monoclinic intermetallic Pt5Ni7 (C2/m, no. 12) by HSEsol -> N(E) within ~0.4 eV of EF 0.275 states/eV per atom, spin polarisation in the vicinity of the Fermi level -17.35 %, maximum spin magnetic moment on a single atom 1.183 μ_B
triclinic Cl3INV (P-1, no. 2), sheet, 2 monolayers by HISS -> calculated band gap 3.1 eV
trigonal niobium digermanide (P3212, no. 153), platinum on the germanium site, 1/18 substitution by r2SCAN+SOC -> N(E) within ~0.4 eV of EF 0.357 states/eV per atom
orthorhombic Bi2SSe2 (Pnma, no. 62) by HSE06 -> lattice constant a 12.05 Å, cell parameter along the b axis 4.076 Å, unit-cell parameter c 11.44 Å, ρ_calc 7.187 g/cm3, average nearest-neighbor distance 2.705 Å, minimum interatomic distance 2.668 Å
monoclinic intermetallic Ca2Pt2In (C2/c, no. 15) by GGA-PBEsol -> bulk modulus 77 GPa
baddeleyite-type NOTa, (110) surface, film thickness 3.5 Å by HSE12 -> calculated band gap 3.2 eV; vs measured: bulk NOTa (P21/c): band gap 2.5 eV (approximate value)
tetragonal intermetallic NiAu4Cu2 (I4/mmm, no. 139), neutral gold on the nickel site, 28-site supercell by LDA -> N(E) within ~0.4 eV of EF 0.418 states/eV per atom
orthorhombic uranium chromium carbide UCrC2 (Pnma, no. 62), boron on the carbon site (6-fold site), 1/16 substitution by GGA-PBEsol -> N(E) within ~0.4 eV of EF 0.954 states/eV per atom
Ba3MoO6 (C2/m) by BEEF-vdW (remark: doubtful: it includes the strain energy of another functional's geometry) -> formation enthalpy -2.6 eV/atom
tetragonal rubidium strontium calcium arsenide Rb2SrCaAs2 (P-4m2, no. 115), neutral rubidium on the strontium site, 24 atoms per supercell, pure elements as reference by SevenNet-0+D3(BJ) (machine-learned potential) -> formation energy 1.8 eV
tetragonal uranium diarsenide (P4/nmm, no. 129), (100) surface, film thickness 3.9 Å by GGA-PBEsol -> EA 4.9 eV
HfTi3Ga2 (Pmc21) by MS-B86bl (remark: doubtful: it includes the strain energy of another functional's geometry) -> formation enthalpy -0.4 eV/atom
monoclinic intermetallic Sr3Mg2In9 (C2/m, no. 12) by v2-sregTM -> N(E) within ~0.4 eV of EF 0.401 states/eV per atom
SnCdS2 (P-3m1) by r²SCAN -> volume 23 Å^3/atom
tetragonal intermetallic CrMn2Ni5 (I4/mmm, no. 139) by MEAM (force field) -> bulk modulus 176 GPa
trigonal cesium gallium bismuth hydride CsGaBiH (P3m1, no. 156), neutral gallium vacancy, 36 atoms per supercell, pure elements as reference by r²SCAN (remark: doubtful) -> formation energy 1.4 eV